Simulation summary

With LAK on r2SCAN geometries, we obtain for an O atom (bonded to 4 Zn; 2.74 Å from the defect) at an O vacancy holding two H (charge +2; as one H on metal and a hydroxyl; the missing O was bonded to 2 In and 1 Ga; nearest metals Ga at 1.8 Å, In at 2.4 Å, Zn at 2.9 Å, In at 3.0 Å and In at 3.7 Å) in amorphous InGaZnO4 (cooled at 270 K/ps) (remark: such values missed their lab check; a learned potential made the glass) an oxygen-17 quadrupolar coupling C_Q of -1.96 MHz.